We ran r²SCAN on the titanium beryllium silicide Ti4Be3Si3 [No. 47] and found that its shear elastic modulus is 99 GPa and its elastic modulus is 241 GPa.
We ran r2SCANh on CuGaGe2N4 [No. 82] and found that its magnetic moment is 0.0 μB per atom.
We ran r²SCAN on the calcium titanium rhenium oxide Ca2TiReO6 [No. 14] and found that its mass density is 5.95 g/cm3, its energy above the lowest-energy combination of other phases is 10 meV/atom and its cohesive energy of the solid is 6.23 eV atom⁻¹.
Measurements on MnO4Se (Cmcm) find an ordered moment of 4.76 μB (α, NiSO4 type, for Mn, 5 K, neutron diffraction). When MnO4Se [No. 63] is calculated with r2SCAN+U+rVV10, the largest atom-resolved magnetic moment is 4.21 μB, the magnetization is 0.00 T and the energy advantage of parallel spin alignment over the best alternative arrangement is -12 meV per magnetic atom.